compound; case; functional; remark; electric quadrupole coupling constant C_Q of the ²H nucleus [MHz]; ηQ
amorphous InGaZnO4; "H atom (neighbours Zn at 1.72 Å (which has 3 O), In at 1.91 Å (4 O); nearest O at 2.50 and 2.55 Å) at an O vacancy holding two H (charge 0; as two H on metals; the missing O was bonded to 3 In and 1 Zn; nearest metals In at 1.8 Å, Zn at 2.0 Å, In at 2.2 Å, In at 2.6 Å and Ga at 3.5 Å)"; LAK on r2SCAN geometries; "such values missed their lab check, which had only other elements; a learned potential made the glass; includes a lasting rearrangement of the glass; the sign means little, as η is near 1"; -0.037; 0.96